Q: What does r2SCAN+D3(BJ)-ATM give for ordered Sr1.75Ca0.25RuGa [R3m] (remark: doubtful: it includes the strain energy of another functional's geometry)?
A: The energy of mixing from Sr2RuGa and Ca2RuGa in the R3m structure is 0.910 meV/atom.